First-principles data

compound, space group, theory, calculated Eg [eV]
InPd2, P-1, hybrid DFT (HSE06), 0.00